First-principles data

According to DFT-r2SCAN, rhombohedral La3ZrAl8 (R3m) has a compression modulus of 79 GPa.